DFT results

Q: What does the Boltzmann equation for a metal (on r2SCAN's electron-phonon coupling, with PBEsol's spin-orbit correction) give for AuGeTe [Pmn2₁]?
A: The mean free path of electrons at 300 K in r2SCAN, with any correction for spin-orbit coupling is 6.5 nm, the phonon-limited resistivity at 300 K in r2SCAN, with any correction for spin-orbit coupling is 42.06 μΩ cm, the resistivity at 300 K of a square wire 8 nm wide in r2SCAN, with any correction for spin-orbit coupling is 33.8 μΩ cm, the Drude lifetime of the electrons at 300 K in r2SCAN, with any correction for spin-orbit coupling is 9.4 fs, the ratio of the highest to the lowest resistivity by direction is 23.40 and the phonon-limited resistivity at 300 K along the best direction is 22.92 μΩ cm.

Task: estimate the phonons alone in r2SCAN, at 300 K result for La3Ga4Ge4 [P2/m].
Answer: mean free path of electrons at 300 K in r2SCAN, with any correction for spin-orbit coupling 13.7 nm and phonon-limited resistivity at 300 K 40.40 μΩ cm

Task: estimate the phonons alone in r2SCAN, at 300 K result for Zr₃Zn₃N [Fd-3m].
Answer: mean free path of electrons at 300 K in r2SCAN, with any correction for spin-orbit coupling 3.0 nm and phonon-limited resistivity at 300 K 127.89 μΩ cm

Task: estimate the phonons alone in r2SCAN, at 300 K result for TiNb₃C₄ [Cmmm].
Answer: mean free path of electrons at 300 K in r2SCAN, with any correction for spin-orbit coupling 4.0 nm and phonon-limited resistivity at 300 K in r2SCAN, with any correction for spin-orbit coupling 22.50 μΩ cm